Computed values

β-Si₃N₄(0001) (clean surface), etch step *Si + *NH2 + HCl(g) → *Si-Cl + NH3(g) (HCl turning NH2 into NH3; once the site has reacted with 2 HCl), 1.50 nm² cell; r2SCAN+rVV10 (remark: the surface is metastable, as it has a lower form); zero-point correction to the activation barrier (from the adsorbed state) -0.04 eV; zero-point correction to the transition-state energy (relative to the separated reactants) 0.04 eV; zero-point correction to the adsorption energy before reaction 0.08 eV; zero-point correction to the reaction energy (from the separated reactants to the separated products) 0.03 eV
bare c(4×4)β-reconstructed GaAs(001) surface, reaction HCl(g) → Cl* + H* (dissociative adsorption) at the two atoms of one dimer (bare As and bare As), the dimer is the middle one of its block, 1.28 nm² cell; r2SCAN+rVV10; zero-point correction to the activation barrier (from the adsorbed state) -0.03 eV; zero-point correction to the transition-state energy (relative to the separated reactants) -0.01 eV; zero-point correction to the adsorption energy before reaction 0.03 eV; zero-point correction to the reaction energy (from the separated reactants to the product) 0.04 eV
clean AlAs(110), reaction Sn (adatom) + Al (top layer) → Sn (top layer) + Al (adatom) (an adatom's exchange into the top layer), 1.36 nm² cell; r2SCAN+rVV10 (remark: a structure isn't fully relaxed); zero-point correction to the activation barrier -0.02 eV
Ge(110), with one H on each top Ge atom, etch step (*Ge)(*GeH)2GeH + HCl(g) → (*Ge)(*GeH)GeHCl + *GeH2 (HCl breaking the Ge-Ge chain bond), 1.36 nm² cell; r2SCAN+rVV10; zero-point correction to the activation barrier (from the adsorbed state) -0.06 eV; zero-point correction to the transition-state energy (relative to the separated reactants) -0.03 eV; zero-point correction to the adsorption energy before reaction 0.03 eV; zero-point correction to the reaction energy (from the separated reactants to the product) 0.06 eV
clean Si(001)-2×1, strained by −3.0% in its plane, reaction AsH3(g) → AsH2* + H* (dissociative adsorption) at the two atoms of one dimer (bare Si and bare Si), 2.22 nm² cell; r2SCAN+rVV10; zero-point correction to the activation barrier (from the adsorbed state) -0.08 eV; zero-point correction to the transition-state energy (relative to the separated reactants) -0.01 eV; zero-point correction to the adsorption energy before reaction 0.07 eV; zero-point correction to the reaction energy (from the separated reactants to the product) 0.06 eV
Si₀.₅Ge₀.₅(001)-(2×1) at the Si in-plane lattice parameter (ε = −2.0%), otherwise clean, reaction Si2H5* → SiH(SiH3)* + H* (decomposition of an adsorbed fragment; the group's H moves to a surface Si atom that is three or more bonds from its site, and its Si atom bonds to a surface Si atom that is bonded to its site) at the two atoms of one dimer (Si-Si2H5 and Si-H), 2.36 nm² cell; r2SCAN+rVV10 (remark: a structure isn't fully relaxed; one random arrangement of the alloy); zero-point correction to the activation barrier -0.05 eV
clean Si(001)-2×1, with one C atom in the nearest like top site that isn't bonded to the site, reaction SiH2Cl2(g) → SiHCl2* + H* (dissociative adsorption) at the two atoms of one dimer (bare Si and bare Si), 2.36 nm² cell; r2SCAN+rVV10; zero-point correction to the activation barrier (from the adsorbed state) -0.02 eV; zero-point correction to the transition-state energy (relative to the separated reactants) -0.01 eV; zero-point correction to the adsorption energy before reaction 0.01 eV; zero-point correction to the reaction energy (from the separated reactants to the product) 0.02 eV
OH-functionalized amorphous SiO₂ at 4.1 OH/nm², etch step (*O)SiF3 + H2S(g) → *OH + SiF3(SH)(g) (H2S breaking the last Si-O back bond; once the site has reacted with 2 HF), at the Si that starts bonded to F at 1.56, F at 1.57, F at 1.57 and O at 1.60 Å, whose 1.60 Å bond breaks, 1.45 nm² cell; r2SCAN+rVV10 (remark: one patch of a glass that a learned potential made; one site of one small amorphous model; the surface is metastable, as it has a lower form); zero-point correction to the activation barrier (from the adsorbed state) -0.05 eV; zero-point correction to the transition-state energy (relative to the separated reactants) 0.01 eV; zero-point correction to the adsorption energy before reaction 0.06 eV; zero-point correction to the reaction energy (from the separated reactants to the separated products) 0.09 eV
H-terminated Si(001)-(2×1) apart from the reaction site, with one subsurface Sb atom directly below the reaction site, reaction Cl* + H* → HCl(g) (recombinative desorption) at neighbouring atoms of two dimers in one row (Si-Cl and Si-H), 2.36 nm² cell; r2SCAN+rVV10; zero-point correction to the activation barrier -0.12 eV
hydroxylated monoclinic HfO₂(1̄11) slab with surface densities of 2.3 terminal OH, 2.3 bridging OH and 2.3 H₂O per nm², etch step *Hf + *OH + HF(g) + NH3(g) → *Hf-F + H2O(g) + NH3(g) (HF turning OH into H2O, with NH3 as the proton's relay), 1.31 nm² cell; r2SCAN+rVV10 (remark: the saddle covers only a later part of the step); zero-point correction to the activation barrier (from the start of the path) -0.10 eV; zero-point correction to the transition-state energy (relative to the separated reactants) 0.13 eV
bare platinum (111) facet, etch step NF3(g) → F (on 1 Pt) + NF2 (on 1 Pt) (NF3 breaking its N-F bond), 1.07 nm² cell; r2SCAN+rVV10 (remark: its electronic state is in doubt); zero-point correction to the activation barrier (from the adsorbed state) -0.04 eV; zero-point correction to the transition-state energy (relative to the separated reactants) -0.02 eV; zero-point correction to the adsorption energy before reaction 0.02 eV; zero-point correction to the reaction energy (from the separated reactants to the product) -0.02 eV
clean tungsten (110) surface, reaction RuCp2 → Ru(C5H5)* + C5H5* (dissociative adsorption), 1.13 nm² cell; r2SCAN+rVV10 (remark: the saddle may be that of another motion); zero-point correction to the activation barrier (from the adsorbed state) -0.08 eV; zero-point correction to the transition-state energy (relative to the separated reactants) -0.21 eV